First-principles data

We ran SevenNet-0 (machine-learned potential) on monoclinic In3Al2BP6 (No. 8) and found that its volume is 21.5 Å³ per atom.
We ran r2SCAN on orthorhombic IrMoO5 (No. 38) (+2.4% biaxial strain in the (001) plane) and found that its density of states within about 0.2 eV of the Fermi level is 0.278 states/eV per atom and its mean in-plane stress, positive in tension is 12.24 GPa.
When trigonal Ti2Te3 (No. 163) (+0.8% uniaxial strain along [0001]) is calculated with LDA, the density of states within about 0.4 eV of the Fermi level is 0.831 states/eV per atom.
We ran PBE on orthorhombic tungsten tetraboride (No. 71) (+1.5% biaxial strain in the (001) plane) and found that its density of states within about 0.2 eV of the Fermi level is 0.087 states/eV per atom.
We ran MACE-MPA-0 (machine-learned potential) on hexagonal Ta2NbV3N6 (No. 174) (+1% biaxial strain in the (0001) plane) and found that its volume is 10.6 Å³ per atom.
We ran PBE on Mg2Zn2Se3Te (P3m1) and found that its energy of formation is -0.85 eV per atom.
When orthorhombic germanium(IV) oxide (No. 20) is calculated with PBE (remark: doubtful), the hole mass (harmonic mean over directions) is 4.069 m_e.
When tetragonal Ga2NAs (No. 115) is calculated with PBE, the energy of formation is -0.09 eV per atom.
We ran PBE0@PBE on rhombohedral CaPbPt3O8 (No. 160) and found that its calculated band gap is 2.45 eV.
When rhombohedral Ga5N4As (No. 160) is calculated with PET-OMat-S (machine-learned potential), the elastic constant C44 is 57.41 GPa, the Poisson's ratio (Hill average) is 0.280, the Vickers hardness (empirical estimate) is 9.639 GPa, the longitudinal speed of sound in a polycrystal is 5.984 km/s, the transverse speed of sound in a polycrystal is 3.308 km/s and the elastic Debye temperature is 459.1 K.
We ran HSE06@PBE on monoclinic lanthanum orthotantalate (No. 13) (on the lattice of YTaO4) and found that its calculated band gap is 5.95 eV.
When hexagonal RuTiSn (No. 194) is calculated with PBE, the density of states within about 0.2 eV of the Fermi level is 0.677 states/eV per atom.